DFT results

| Crystal | Symmetry | Case | Theory | Remark | Carbon-13 contact hyperfine coupling [MHz] | ¹³C anisotropic hyperfine parameter b (A∥ = a + 2b) [MHz] | Local spin population from Voronoi analysis [electrons] | Local s-channel spin population (PAW-sphere projection) [electrons] | p contribution to the site's PAW-sphere spin magnetisation [electrons] |
|---|---|---|---|---|---|---|---|---|---|
| 4H-SiC | P63mc | B on Si's site next to interstitial F, 4H polytype, charge -1, spin 1/2, on the quasi-cubic site of Si, about C1 symmetry, nucleus: C with 4 Si at 1.88 to 1.91 Å, 3.31 Å from the atom with the most spin | HSE | this charge is never the stable one | 23.6 | 2.65 | 0.025 | 0.004 | 0.013 |
| diamond (C) | - | vacancy–Ge complex (VC–GeC), charge +1, spin 1/2, about C2h symmetry, nucleus: C with 4 C at 1.53 to 1.55 Å, 2.44 Å from the atom with the most spin, mean of 4 alike | HSE | - | 8.73 | 2.64 | 0.017 | 0.002 | 0.012 |